ordered Hf0.5Zr0.5O2 in Pc, No. 7, pair made of an yttrium-for-zirconium substitution and a nitrogen-for-oxygen substitution (YZr–NO), polar orthorhombic phase, alternating Hf and Zr (001) planes, 0 charge state, 3-fold coordinated O site, C1 symmetry by DFT-r2SCAN → bond length r(N–O) in the defect centre 1.546 Å, net μ_spin 0 μB